Q: What does r²SCAN+rVV10 give for Cs6Dy21S34Cl [C2/m]?
A: The E_form is -2.4 eV atom⁻¹.

Task: estimate the r2SCAN meta-GGA result for monoclinic ordered Ta2.5Nb2.5Mo [No. 12].
Answer: E_form -0.1 eV atom⁻¹

Task: estimate the r²SCAN+rVV10 result for Ba6Ga2I3Br [C2/m].
Answer: E_form -1.3 eV atom⁻¹

Q: What does r²SCAN+rVV10 give for hexagonal TaMoSe2S2 [No. 187]?
A: The E_form is -1.0 eV atom⁻¹.

Task: estimate the r2SCAN meta-GGA result for monoclinic Pb2NbO2(SeO3)2Br [No. 4].
Answer: E_form -1.5 eV atom⁻¹

Q: What does r2SCAN meta-GGA give for orthorhombic Ti3Ge [No. 63]?
A: The E_form is -0.5 eV atom⁻¹.

Q: What does r2SCAN meta-GGA give for tetragonal Y5Cu2Ag [No. 140]?
A: The E_form is -0.2 eV atom⁻¹.

Task: estimate the r2SCAN meta-GGA result for monoclinic CsAcZnO3 [No. 11].
Answer: E_form -2.3 eV atom⁻¹

Q: What does r2SCAN meta-GGA give for orthorhombic Ca7Ge6 [No. 62]?
A: The E_form is -0.7 eV atom⁻¹.

Q: What does r2SCAN meta-GGA give for tetragonal AgAuSn4 [No. 119]?
A: The E_form is 0.1 eV atom⁻¹.

Task: estimate the r2SCAN meta-GGA result for tetragonal Ca2Ni4Ge3Si [No. 115].
Answer: E_form -0.6 eV atom⁻¹

Task: estimate the r²SCAN+rVV10 result for trigonal Ti3Te4Se2 [No. 156].
Answer: E_form -1.0 eV atom⁻¹

Task: estimate the r²SCAN+rVV10 result for trigonal LiBaTmCl6 [No. 163].
Answer: E_form -2.7 eV atom⁻¹

Q: What does r2SCAN meta-GGA give for orthorhombic Ca6RuN5 [No. 63]?
A: The E_form is -0.9 eV atom⁻¹.

Q: What does r2SCAN meta-GGA give for rhombohedral Sc4Ru2RhIn [No. 166]?
A: The E_form is -0.7 eV atom⁻¹.

Task: estimate the r2SCAN meta-GGA result for monoclinic Bi3HfNbO9 [No. 4].
Answer: E_form -2.3 eV atom⁻¹